Simulation summary

## Sb3S4 in R-3m
rVV10 results
density of electronic states g(E) within roughly 0.2 eV on either side of the Fermi level: 0.395 states/eV per atom

## InSeBr in P3m1
rev-vdW-DF2 results
remark: doubtful
direction-averaged hole mass mh (harmonic mean): 0.499 m₀

## MnCu4Hg5 in P4/mmm
PBEsol results
V/N: 16.1 Å3/atom

## Ta5TiSi8 in Amm2
TASK results
theoretical energy gap: 0.00 eV